Computed values

We ran PBEsol on Au3K3Sb2 in R-3m, no. 166 (remark: doubtful) and found that its average ε∞ is 11.94 and its mean long-wavelength refractive index is 3.455.